First-principles data

Within HISS, AgCuS6 (C2/m, monoclinic) is found to have a DOS near E_F (about ±0.2 eV) of 0.252 states/eV per atom.
Within PBEsol, CoFeNi4Pt4 (110) (P4mm, tetragonal) (7.5 Å thick film) is found to have a DOS near E_F (about ±0.2 eV) of 1.281 states/eV per atom, a spin polarization near the Fermi level of -50.11 % and a max. atomic spin moment m_s of 3.045 μ_B.
The (0001) surface of TiAu3Zn3 (R-3) (12.0 Å film) was studied in r2SCAN, where its DOS near E_F (about ±0.2 eV) equals 0.374 states/eV per atom, its spin polarization near the Fermi level equals 23.93 % and its max. atomic spin moment m_s equals 1.067 μ_B.
Al4Cu5 (110) (I4/mmm, tetragonal) (16.7 Å thick film) was studied in r2SCAN+rVV10, where its DOS near E_F (about ±0.2 eV) equals 0.326 states/eV per atom.
Within r2SCAN, La4SrTe5 (I4/mmm, tetragonal) is found to have a DOS near E_F (about ±0.2 eV) of 0.612 states/eV per atom.
Within PBEsol, C2N2TaTi3 (R-3m, rhombohedral) is found to have a DOS near E_F (about ±0.2 eV) of 0.352 states/eV per atom, a Voigt–Reuss–Hill shear modulus of 207.9 GPa, a VRH-averaged elastic modulus E of 506.4 GPa, a single-crystal elastic constant C11 of 570.0 GPa, a single-crystal elastic constant C12 of 156.1 GPa and a single-crystal elastic constant C13 of 176.4 GPa.
Ag3Cu4 (100) (I4/mmm, tetragonal) (4.2 Å thick film) was studied in HSE06, where its DOS near E_F (about ±0.2 eV) equals 0.239 states/eV per atom.
A slab cut parallel to the (001) plane of BaGeNi (thickness ≈ 8 Å, indices referred to the ordered cell) was studied in LDA, where its DOS near E_F (about ±0.2 eV) equals 0.889 states/eV per atom.